Computed values

Formula & System & Method & Remark & ¹⁷O quadrupole coupling C_Q (eQV_zz/h) [MHz] & η (EFG) \\
\hline
amorphous InGaZnO4 of low density (4.75 g/cm³) & O atom (bonded to 2 Ga and 1 Zn at 1.85 to 1.91 Å), defect-free, quenched sample 2 & DFT (r2SCAN) & such values missed their lab check; a learned potential made the glass & 5.53 & 0.47 \\